Calculated properties

Within PBEsol, orthorhombic CoCrAs2 [Pmn21, #31] is found to have a bulk modulus of 148 GPa.